When A15 V3Ni is calculated with r²SCAN, the L* is 87, the redness (a*) is -2, the CIELAB yellow-blue coordinate b* is 8 and the C*ab is 8.
We ran HSE on K3ZnNi2F9 [P4/mmm] and found that its calculated bandgap energy is 6.30 eV.
When Ti6FeP2 [P-62m] is calculated with r²SCAN (remark: With all its spins parallel, the crystal lies 2.4 meV per spin above this order in r2SCAN, which is far more than in the model. So its spins don't follow the model, and none of these values can be relied on), the average spin moment per Fe atom including induced moments is 0.40 μB.
When C19H15N3O3 [P-1] is calculated with r²SCAN+rVV10, the me* (DOS) is 5.7 m₀, the effective density of states for electrons at room temperature is 3.4e+20 cm⁻³, the energy distance from the lowest conduction band to the next is 0.03 eV, the hole effective mass mh* is 17 m₀, the density-of-states mass md* for holes is 10 m₀ and the effective density of states at the valence band edge at room temperature is 7.9e+20 cm⁻³.
When low-temperature Ru2Ge3 is calculated with r²SCAN shifted to the HSE06 gap, the n(0) is 4.57, the high-frequency relative permittivity is 20.9, the refractive index at 589 nm is 5.57, the zero-frequency electronic birefringence Δn(0) is 0.243, the 589 nm birefringence is 1.453 and the absorption threshold for vertical transitions at α = 1 μm⁻¹ is 1.50 eV.
We ran r²SCAN on SrCaRh2Ge2 [P4mm] and found that its unscreened intraband plasma energy is 3.51 eV, its smallest principal value of unscreened ħω_p is 3.42 eV, its lowest bulk plasmon energy is 13.59 eV, its opaque-surface solar absorptance α_sol is 51 %, its daylight transmittance of a 10 nm film is 33 % and its energy width ΔE of the hyperbolic window is 0.00 eV.
When Ti6CoAl2 [P-62m] is calculated with r²SCAN, the zz component of the Co electric-field-gradient tensor in its principal axis system is 10.5 ×10²¹ V/m², the quadrupole asymmetry parameter for cobalt is 0.05, the magnitude of the Co quadrupole coupling constant is 106 MHz, the highest NQR transition frequency for Co is 22.8 MHz, the zz component of the Al electric-field-gradient tensor in its principal axis system is 2.84 ×10²¹ V/m² and the quadrupole asymmetry parameter for aluminum is 0.03.
When LaPt2Au4 [I4/mmm] is calculated with r²SCAN, the imaginary part of the interband dielectric function at 0.5 eV is 34, the imaginary part of the interband dielectric function at 0.75 eV is 41, the imaginary part of the interband dielectric function at 1 eV is 44, the imaginary part of the interband dielectric function at 1.25 eV is 38, the imaginary part of the interband dielectric function at 1.5 eV is 25 and the imaginary part of the interband dielectric function at 2 eV is 15.
When La2HBr3 [C2/m] is calculated with r²SCAN+rVV10, the electron effective mass me* along the b direction is 0.77 m₀, the electron mass 8° off the ab-plane normal is 1.6 m₀ and the effective electron mass at 8° to the a direction is 8.2 m₀.
We ran r²SCAN on Ti3TaZn2 [Pmmm] and found that its incompressibility is 124 GPa.
When Ti2Nb2Co [I4/mmm] is calculated with r²SCAN, the magnitude of the Nb quadrupole coupling constant is 13.5 MHz, the highest NQR transition frequency for Nb is 2.25 MHz, the zz component of the Co electric-field-gradient tensor in its principal axis system is -4.37 ×10²¹ V/m², the quadrupole asymmetry parameter for cobalt is 0.00, the magnitude of the Co quadrupole coupling constant is 44.4 MHz and the highest NQR transition frequency for Co is 9.52 MHz.
We ran r²SCAN+rVV10 on Cs2RhBr5 [I4mm] and found that its me* (DOS) is 1.0 m₀, its effective density of states for electrons at room temperature is 2.6e+19 cm⁻³, its energy distance from the lowest conduction band to the next is 1.54 eV, its hole effective mass mh* is 8.3 m₀, its density-of-states mass md* for holes is 14 m₀ and its effective density of states at the valence band edge at room temperature is 1.4e+21 cm⁻³.
When Ni2ZnSi [P4/mmm] is calculated with r²SCAN, the plasma frequency is 6.41 eV, the Fermi-surface rms average of vF is 7.14 ×10⁵ m/s, the ρ0 × λ is 8.87 ×10⁻¹⁶ Ω m², the min. plasma freq. is 5.82 eV, the maximum plasma energy ħω_p is 6.68 eV and the resistivity–mean free path product along the best axis is 7.88 ×10⁻¹⁶ Ω m².
We ran r²SCAN on Ta3V3C [Fd-3m] and found that its plasma frequency is 1.79 eV, its Fermi-surface rms average of vF is 1.39 ×10⁵ m/s and its ρ0 × λ is 24.1 ×10⁻¹⁶ Ω m².
When Mg3MoH6 [R-3] is calculated with HSE, the calculated bandgap energy is 1.77 eV.
When RaSrInSbO6 [F-43m] is calculated with r²SCAN + spin-orbit coupling, the r²SCAN bandgap including SOC is 1.69 eV.